First-principles data

At the DFT-HSE06 level, the BaOsF6(11-20) surface [R-3m] (11.3 Å film) shows a theoretical band gap of 1.67 eV.
At the r2SCAN-L level, Ru substituting for Hf in cotunnite HfO2 [Pnma] (1 in 8) shows a theoretical ε(lowest unoccupied) − ε(highest occupied) of 0.458 eV.